Computed values

Compound; Space group; System; Functional; Result
cubic ordered In₀.₁₂₅Ga₀.₈₇₅Sb; No. 216; -; r2SCAN; "ρ_calc 5.53 g/cm³; energy relative to competing phases 11 meV per atom; E_coh 2.89 eV per atom"
orthorhombic RuIrO₄; No. 65; (111) surface; r2SCAN; workfunction 5.3 eV
monoclinic La₇ScNb₂₄O₇₂; No. 8; -; r2SCAN; theoretical band gap 2.5 eV
MoMn3B4; Pm; (10-1) surface; r2SCAN; surface formation energy 2.8 J m⁻²
tetragonal NaMgP; No. 129; -; r2SCAN; "shear modulus of elasticity 25 GPa; Young's modulus E 62 GPa"
W2N; P63/mmc; -; PBEsol; cell volume per atom 12 A^3/atom
cubic RbMgBO₃; No. 198; -; r2SCAN; "depth of the in-gap state of the self-trapped hole 2.81 eV; hole self-trapping energy 1.027 eV"
Mg2HgZnTe4; I-42m; -; DD-r2SCANH with spin-orbit coupling; minimum direct energy gap less the fundamental gap with the dielectric-dependent hybrid DD-r²SCANH 0.00 eV
SrIBr; Pnma; (100) surface; r2SCAN+rVV10; surface formation energy 0.4 J m⁻²
tetragonal Sc₂ZrBC₃; No. 123; spin polarization neglected; r2SCAN; theoretical band gap 0.0 eV
monoclinic SnO(SO₄); No. 15; -; an optimally tuned hybrid (PBE-based, with a spin-orbit correction); theoretical Eg,dir − Eg,fund (OT hybrid functional) 0.04 eV
tetragonal Hf₇Zr₈ReO₃₂; No. 121; -; r2SCAN; cell volume per atom 11 A^3/atom
rhombohedral Sc₂MgO; No. 166; interstitial boron atom (Bᵢ); r2SCAN; "relaxation volume of one B interstitial 4.9 Å³; difference in total cell magnetic moment (with minus without one interstitial B atom) 0.00 μB"
Cd2TeSe; P-4m2; -; r2SCAN; cell volume per atom 32 A^3/atom
orthorhombic InAsSe₃; No. 36; -; HSE06+D3; theoretical band gap 1.1 eV
trigonal Ti₃MoAl₂; No. 164; (10-13) surface; r2SCAN; surface formation energy 2.4 J m⁻²